Calculated properties

Task: estimate the MACE-MPA-0 (machine-learned potential) result for ThCuAsO (P4/nmm).
Answer: average volume per atom 17 A^3/atom